First-principles data

When Cu2InSe3 (No. 9) is calculated with HSE06 (remark: without scattering by electrons; metallic, and in good metals electrons carry most of the heat; the lattice part leaves out scattering by electrons, so may be too high), the HSE06 lattice thermal conductivity in the a direction at 300 K from the phonon BTE is 6.24 W m⁻¹ K⁻¹, the lattice thermal conductivity along the b axis at 300 K from the Boltzmann transport equation with HSE06 is 5.81 W m⁻¹ K⁻¹, the lattice thermal conductivity along the c axis at 300 K (BTE, HSE06) is 6.29 W m⁻¹ K⁻¹, the average lattice thermal conductivity without isotope scattering at 300 K from the Boltzmann transport equation using HSE06 is 6.13 W m⁻¹ K⁻¹ and the κL along the highest-κL direction (BTE, HSE06, 300 K) is 6.35 W m⁻¹ K⁻¹.
We ran Boltzmann equation in r2SCAN+U on AuVO4 (P-1) and found that its relative contribution of phonon coherences to the lattice thermal conductivity at 300 K (BTE, r2SCAN+U) is 2.53 %, its ratio of κph along the most conductive direction to that along the least conductive (300 K, Boltzmann equation, r²SCAN+U) is 3.25, its minimum over directions of the lattice thermal conductivity κl at 300 K from Boltzmann transport using r2SCAN with a Hubbard U correction is 4.03 W m⁻¹ K⁻¹, its mean phonon Γ/ω (r2SCAN+U, 300 K) is 1.8 % and its mean phonon thermal conductivity κph at 300 K calculated using r2SCAN with a Hubbard U correction is 9.70 W m⁻¹ K⁻¹.
We ran r2SCAN+rVV10 on HfNiBi (No. 216) and found that its volume per atom is 20 Å^3/atom.
We ran DD-RSH-CAM with spin-orbit coupling on GaSnO3 (No. 162) and found that its theoretical bandgap difference (lowest direct − fundamental, DD-RSH-CAM) is 0.01 eV.
We ran r2SCAN+rVV10 on BaBi2O(BO3)2 (No. 176) and found that its K0 is 69 GPa.
We ran r2SCAN on the (010) surface of VCoB3 (Cmcm) (no spin) and found that its specific surface energy is 2.7 J/m².
When zirconium cobalt hydride (No. 63) is calculated with r2SCAN, the volume per atom is 8 Å^3/atom.
We ran r2SCAN on Ag3GeO4 (P-43n) and found that its frequency of the softest of the zone-centre optic and cell-doubling modes calculated with r2SCAN is -18 cm⁻¹.